Gd,F-codoped polar orthorhombic ZrO2 (Pca2₁) with Gd on 6.25% of cation sites and F on 3.12% of anion sites, zero stress, one Zr30Gd2O62F2 special quasirandom structure (SQS)
functional: r2SCAN+rVV10
remark: not checked against measurements
a: 5.293 angstrom
unit-cell parameter b: 5.088 angstrom
unit-cell dimension along the c axis: 5.113 angstrom

clean ruthenium (0001) surface, reaction Hf(MeCp)2Me(OMe) → C14H19HfO* + H* (by C-H scission; Hf(MeCp)2Me(OMe) = methoxo(methyl)bis(methylcyclopentadienyl)hafnium) at a full inhibitor layer of aniline (bound by aniline → C6H6N* + ½ H2; 1.9 per nm²), less one molecule per cell,, in-plane cell area 1.57 nm²
functional: rev-vdW-DF2//r2SCAN+rVV10
remark: not checked against measurements; other bonds change too
energy change of reaction from isolated reactants to adsorbed products: -1.93 eV

alpha-quartz SiO2, point defect C_i, charge 0, atom: O with 1 C at 1.24 Å, part of the defect
functional: HSE06 ΔSCF on r2SCAN geometries
remark: such values missed their lab check
O 1s core-electron binding energy shift (ΔCEBE) relative to the pristine lattice: -0.34 eV

the first intermediate in the aqueous cleavage of the Si-O bond of Si(OSiH3)(OH)2-OSiH3 (a cluster model of SiO2) by water (helped by HF), 3 further explicit waters, etchant at 1 mol/L, associative path; at this point: adduct
functional: ωB97M-V/SMD//B3LYP-D4
Wiberg bond index (WBI) for the Si-O bond to the departing group: 0.59
IAO charge on the central Si atom: 1.88 e
partial charge on the leaving oxygen from intrinsic atomic orbital analysis: -1.03 e